Computed values

When EuAgTeF (space group P4/nmm) is calculated with r²SCAN (remark: doubtful), the hole conductivity effective mass (directional harmonic mean) is 3.325 m₀.

We ran LDA on PbZrSe3 (space group Pnma) and found that its hole conductivity effective mass (directional harmonic mean) is 0.668 m₀.

When Sr2BiI (space group R-3m) is calculated with GGA-PBEsol, the hole conductivity effective mass (directional harmonic mean) is 0.333 m₀, the isotropic shear modulus μ (Hill approximation) is 13.38 GPa, the Hill-averaged Young's modulus is 33.59 GPa, the c11 is 44.90 GPa and the c12 is 15.02 GPa.

When Sr2SI2 (space group R-3m) is calculated with PBEsol+D3(BJ), the hole conductivity effective mass (directional harmonic mean) is 0.594 m₀, the isotropic shear modulus μ (Hill approximation) is 14.26 GPa, the Hill-averaged Young's modulus is 36.01 GPa, the c11 is 50.15 GPa and the c12 is 13.63 GPa.